Task: estimate the HSE03 result for Sc4Zr2ZnGaC2 (I4/mmm) (remark: doubtful: the cell and its end members may not have kept one structure).
Answer: mixing energy relative to Sc₂ZrGaC and Sc₂ZrZnC in the P4/mmm structure -14.06 meV/atom